An O atom (bonded to 2 In, 1 Ga and 1 Zn; 2.82 Å from the defect) at interstitial H (charge +1; as a hydroxyl; nearest metals Ga at 2.5 Å, Zn at 2.7 Å, In at 2.9 Å, Ga at 3.0 Å and In at 3.0 Å) in a-InGaZnO4 at a low density of 5.24 g/cm³ was studied in DFT (r2SCAN) (remark: such values missed their lab check; a learned potential made the glass), where its quadrupole coupling C_Q of ¹⁷O equals 2.47 MHz and its field-gradient asymmetry η equals 0.54.
An O atom (bonded to 1 In and 3 Zn at 1.93 to 2.26 Å) in a-InZnO (In:Zn = 1:3) (defect-free, quenched sample 3) was studied in HSE06 on r2SCAN geometries (remark: such values missed their lab check; a learned potential made the glass), where its quadrupole coupling C_Q of ¹⁷O equals -2.37 MHz.
Mo(111) with adsorbed NO was studied in detailed balance with unit sticking on rev-vdW-DF2 (remark: this method missed its lab check on binding energies), where its log10 of the desorption rate constant in s⁻¹ (200 °C) equals -20.4, its log10 of the desorption rate constant in s⁻¹ (300 °C) equals -13.9 and its log10 of the desorption rate constant in s⁻¹ (400 °C) equals -9.3.
SiI2OCH(CH2N(CH3)2)(CH3)* → SiIOCH(CH2N(CH3)2)(CH3)* + I* on the Ni-terminated δ-Ni2Si(100) surface (b < a < c) was studied in optB88-vdW//rev-vdW-DF2 (remark: not checked against measurements), where its reaction energy (each species adsorbed separately) equals -0.45 eV.